Simulation summary

Within r2SCAN-D4//rev-vdW-DF2, solid C9H21O3Sb (SMILES CC(C)[O][Sb]([O]C(C)C)[O]C(C)C) (molecular crystal, space group Pbca, Z = 8) (remark: the same calculation in rev-vdW-DF2 missed its lab check on differences between like compounds) is found to have a static sublimation energy (no vibrations) of 95.8 kJ/mol, a sublimation enthalpy at 298 K (estimated as the static energy minus 2RT) of 90.9 kJ/mol and a D4 dispersion part of the static sublimation energy of 53.1 kJ/mol.
solid Co2(C8H12O)(CO)6 (C8H12O has SMILES C#CC1(O)CCCCC1) (4 formula units per primitive cell of the P1̄ molecular crystal) was studied in r2SCAN+rVV10//rev-vdW-DF2 (remark: the same calculation in rev-vdW-DF2 missed its lab check on differences between like compounds), where its static sublimation energy (no vibrations) equals 126.1 kJ/mol and its sublimation enthalpy at 298 K (estimated as the static energy minus 2RT) equals 121.1 kJ/mol.
Within r2SCAN-D4//rev-vdW-DF2, solid Ga(C17H30N3)(Me)2 (C17H30N3 has SMILES C1CCC(N=C([N-]C2CCCCC2)N2CCCC2)CC1) (molecular crystal, space group Pbcn, 4 formula units per primitive cell, hypothetical packing copied from the Al analogue) (remark: the same calculation in rev-vdW-DF2 missed its lab check on differences between like compounds) is found to have a static sublimation energy (no vibrations) of 126.3 kJ/mol, a sublimation enthalpy at 298 K (estimated as the static energy minus 2RT) of 121.3 kJ/mol and a D4 dispersion part of the static sublimation energy of 90.2 kJ/mol.
the process 2 Be(BH₄)₂(cr) → Be₂B₄H₁₆(g) (chain polymer in I41cd, Z(primitive) = 8) was studied in r2SCAN+rVV10//rev-vdW-DF2 (remark: the same calculation in rev-vdW-DF2 missed its lab check on differences between like compounds), where its static sublimation energy (no vibrations) equals 105.8 kJ/mol and its sublimation enthalpy at 298 K equals 99.6 kJ/mol.
Within rev-vdW-DF2, solid Co(C14H20Si2) (C14H20Si2 has SMILES C[Si](C)(c1ccc[cH-]1)[Si](C)(C)[c-]1cccc1) (molecular solid, space group P21, 2 formula units in the primitive cell) (remark: this method missed its lab check on differences between like compounds; this functional's sublimation energies depend on the pseudopotentials) is found to have a static sublimation energy (no vibrations) of 113.2 kJ/mol, a sublimation enthalpy at 298 K (estimated as the static energy minus 2RT) of 108.3 kJ/mol, an energy to separate the crystal into unrelaxed molecules of 114.8 kJ/mol and an energy change of a free molecule on relaxing from its shape in the crystal of -1.5 kJ/mol.
Within r2SCAN+rVV10//rev-vdW-DF2, solid Au(C9H18N2)(hmds) (C9H18N2 has SMILES CC(C)N1[C-]=[N+](C(C)C)CC1) (2 formula units per primitive cell of the C2/c molecular crystal) (remark: the same calculation in rev-vdW-DF2 missed its lab check on differences between like compounds) is found to have a static sublimation energy (no vibrations) of 151.1 kJ/mol and a sublimation enthalpy at 298 K (estimated as the static energy minus 2RT) of 146.1 kJ/mol.
Within r2SCAN-D4//rev-vdW-DF2, solid Zr(C8H13O3)4 (C8H13O3 has SMILES CC([O-])=CC(=O)OC(C)(C)C) (2 formula units per primitive cell of the I41/a molecular crystal) (remark: the same calculation in rev-vdW-DF2 missed its lab check on differences between like compounds) is found to have a static sublimation energy (no vibrations) of 176.1 kJ/mol, a sublimation enthalpy at 298 K of 171.9 kJ/mol and a D4 dispersion part of the static sublimation energy of 117.7 kJ/mol.
solid Rh(C8H12)(C7H7O) (C8H12 has SMILES CC1=C(C)C(C)=C1C, C7H7O has SMILES CC([O-])=C1C=CC=C1) (molecular crystal, space group P1̄, Z = 2 in the primitive cell, hypothetical structure based on the Co analogue) was studied in rev-vdW-DF2 (remark: this method missed its lab check on differences between like compounds; this functional's sublimation energies depend on the pseudopotentials), where its static sublimation energy (no vibrations) equals 110.4 kJ/mol, its sublimation enthalpy at 298 K (estimated as the static energy minus 2RT) equals 105.4 kJ/mol, its energy to separate the crystal into unrelaxed molecules equals 115.4 kJ/mol and its energy change of a free molecule on relaxing from its shape in the crystal equals -5.0 kJ/mol.
solid Sn(C7H5O2)(Me)3 (C7H5O2 has SMILES O=c1cccccc1[O-]) (4 formula units per primitive cell of the P21/c molecular crystal) was studied in r2SCAN+rVV10//rev-vdW-DF2 (remark: the same calculation in rev-vdW-DF2 missed its lab check on differences between like compounds), where its static sublimation energy (no vibrations) equals 107.5 kJ/mol and its sublimation enthalpy at 298 K (estimated as the static energy minus 2RT) equals 102.5 kJ/mol.
Within r2SCAN-D4//rev-vdW-DF2, the sublimation Zr2(C6H18N4Si)2(NMe2)4(s) → Zr2(C6H18N4Si)2(NMe2)4(g) (C6H18N4Si has SMILES CN(C)[Si]([N-2])(N(C)C)N(C)C) (molecular crystal, space group C2/c, 2 formula units per primitive cell) (remark: the same calculation in rev-vdW-DF2 missed its lab check on differences between like compounds) is found to have a static sublimation energy (no vibrations) of 153.4 kJ/mol, a sublimation enthalpy at 298 K of 151.0 kJ/mol and a D4 dispersion part of the static sublimation energy of 109.7 kJ/mol.
solid Zr(C7H14NO)4 (C7H14NO has SMILES CC(C)N=C([O-])C(C)C) (4 formula units per primitive cell of the P1̄ molecular crystal) was studied in r2SCAN-D4//rev-vdW-DF2 (remark: the same calculation in rev-vdW-DF2 missed its lab check on differences between like compounds), where its static sublimation energy (no vibrations) equals 134.0 kJ/mol, its sublimation enthalpy at 298 K (estimated as the static energy minus 2RT) equals 129.0 kJ/mol and its D4 dispersion part of the static sublimation energy equals 101.0 kJ/mol.
solid Ni(C6H9O2)2 (C6H9O2 has SMILES CC(=O)C(C)=C(C)[O-]) (molecular crystal, space group P1̄, Z = 1 in the primitive cell) was studied in r2SCAN+rVV10//rev-vdW-DF2 (remark: the same calculation in rev-vdW-DF2 missed its lab check on differences between like compounds; a free molecule has an imaginary mode), where its static sublimation energy (no vibrations) equals 148.5 kJ/mol and its sublimation enthalpy at 298 K equals 143.2 kJ/mol.
Within r2SCAN-D4//rev-vdW-DF2, solid Zn(Me)2 (4 formula units per primitive cell of the P21/c molecular crystal) (remark: the same calculation in rev-vdW-DF2 missed its lab check on differences between like compounds) is found to have a static sublimation energy (no vibrations) of 49.8 kJ/mol, a sublimation enthalpy at 298 K of 44.5 kJ/mol and a D4 dispersion part of the static sublimation energy of 20.5 kJ/mol.
Within rev-vdW-DF2, the solid-to-gas transition of Mo₂Cl₁₀ (molecular crystal, space group P1̄, Z = 1 in the primitive cell) (remark: this method missed its lab check on differences between like compounds; the crystal has an imaginary mode; the crystal's electronic state is unsure; this functional's sublimation energies depend on the pseudopotentials) is found to have a static sublimation energy (no vibrations) of 143.1 kJ/mol, a sublimation enthalpy at 298 K of 138.5 kJ/mol, an energy to separate the crystal into unrelaxed molecules of 145.7 kJ/mol and an energy change of a free molecule on relaxing from its shape in the crystal of -2.7 kJ/mol.
Within PBE0-D4//rev-vdW-DF2, solid CCl3F3Si (SMILES FC(F)(F)[Si](Cl)(Cl)Cl) (molecular crystal, space group C2/m, 2 formula units per primitive cell) (remark: the same calculation in rev-vdW-DF2 missed its lab check on differences between like compounds) is found to have a static sublimation energy (no vibrations) of 49.3 kJ/mol, a sublimation enthalpy at 298 K of 44.4 kJ/mol and a D4 dispersion part of the static sublimation energy of 55.3 kJ/mol.
Within r2SCAN+rVV10//rev-vdW-DF2, the sublimation Cu3(C5H4F3N2)3(s) → Cu3(C5H4F3N2)3(g) (C5H4F3N2 has SMILES Cc1cc(C(F)(F)F)n[n-]1) (molecular crystal, space group Cc, 2 formula units per primitive cell) (remark: the same calculation in rev-vdW-DF2 missed its lab check on differences between like compounds) is found to have a static sublimation energy (no vibrations) of 205.1 kJ/mol and a sublimation enthalpy at 298 K (estimated as the static energy minus 2RT) of 200.2 kJ/mol.
Within r2SCAN+rVV10//rev-vdW-DF2, solid Ga(C7H11N2)(Me)2 (C7H11N2 has SMILES CN(C)Cc1ccc[n-]1) (molecular crystal, space group P21/c, 4 formula units per primitive cell, hypothetical packing copied from the Al analogue) (remark: the same calculation in rev-vdW-DF2 missed its lab check on differences between like compounds) is found to have a static sublimation energy (no vibrations) of 100.1 kJ/mol and a sublimation enthalpy at 298 K (estimated as the static energy minus 2RT) of 95.1 kJ/mol.
solid Ga(iPr-guan)3 (molecular crystal, space group P1̄, Z = 2 in the primitive cell, hypothetical structure based on the In analogue) was studied in r2SCAN+rVV10//rev-vdW-DF2 (remark: the same calculation in rev-vdW-DF2 missed its lab check on differences between like compounds), where its static sublimation energy (no vibrations) equals 158.1 kJ/mol and its sublimation enthalpy at 298 K (estimated as the static energy minus 2RT) equals 153.2 kJ/mol.
solid Ga(C6H15Sb)(tBu)3 (C6H15Sb has SMILES C[CH2][Sb]([CH2]C)[CH2]C) (molecular crystal, space group P21/c, 4 formula units per primitive cell) was studied in r2SCAN-D4//rev-vdW-DF2 (remark: the same calculation in rev-vdW-DF2 missed its lab check on differences between like compounds), where its static sublimation energy (no vibrations) equals 115.2 kJ/mol, its sublimation enthalpy at 298 K (estimated as the static energy minus 2RT) equals 110.3 kJ/mol and its D4 dispersion part of the static sublimation energy equals 78.3 kJ/mol.
Within PBE0-D4//rev-vdW-DF2, solid C20H40Cl2N4Si2 (SMILES CC(C)(C)N1C=CN(C(C)(C)C)[Si]1(Cl)[Si]1(Cl)N(C(C)(C)C)C=CN1C(C)(C)C) (molecular crystal, space group P21/c, 4 formula units per primitive cell) (remark: the same calculation in rev-vdW-DF2 missed its lab check on differences between like compounds) is found to have a static sublimation energy (no vibrations) of 111.8 kJ/mol, a sublimation enthalpy at 298 K (estimated as the static energy minus 2RT) of 106.9 kJ/mol and a D4 dispersion part of the static sublimation energy of 134.0 kJ/mol.
the sublimation 1/2 Cu2(C10H17N2)2(s) → CuC10H17N2(g) (C10H17N2 has SMILES CC1(C)CC2CC(C)(C)[N-]C2=N1) (molecular crystal, space group Pbca, 4 formula units per primitive cell) was studied in r2SCAN-D4//rev-vdW-DF2 (remark: the same calculation in rev-vdW-DF2 missed its lab check on differences between like compounds), where its static sublimation energy (no vibrations) equals 363.0 kJ/mol and its sublimation enthalpy at 298 K equals 356.5 kJ/mol.
the sublimation 1/2 Al2(C8H15N2)2(Me)4(s) → AlC10H21N2(g) (C8H15N2 has SMILES CC(C)(C)N=C1CCC[N-]1) (molecular crystal, space group P21/c, 4 formula units per primitive cell) was studied in r2SCAN-D4//rev-vdW-DF2 (remark: the same calculation in rev-vdW-DF2 missed its lab check on differences between like compounds), where its static sublimation energy (no vibrations) equals 112.0 kJ/mol and its sublimation enthalpy at 298 K (estimated as the static energy minus 2RT) equals 107.0 kJ/mol.
solid Zn(C8H17N2)2 (C8H17N2 has SMILES C=C([N-]N(C)C)C(C)(C)C) (2 formula units per primitive cell of the P1̄ molecular crystal) was studied in PBE0-D4//rev-vdW-DF2 (remark: the same calculation in rev-vdW-DF2 missed its lab check on differences between like compounds), where its static sublimation energy (no vibrations) equals 98.6 kJ/mol, its sublimation enthalpy at 298 K (estimated as the static energy minus 2RT) equals 93.6 kJ/mol and its D4 dispersion part of the static sublimation energy equals 115.1 kJ/mol.
Within r2SCAN-D4//rev-vdW-DF2, solid Zn(C11H22N2OPS)2 (C11H22N2OPS has SMILES CC(C)P([S-])(=NC(=O)N1CCCC1)C(C)C) (2 formula units per primitive cell of the P1̄ molecular crystal) (remark: the same calculation in rev-vdW-DF2 missed its lab check on differences between like compounds) is found to have a static sublimation energy (no vibrations) of 181.5 kJ/mol, a sublimation enthalpy at 298 K of 176.9 kJ/mol and a D4 dispersion part of the static sublimation energy of 125.3 kJ/mol.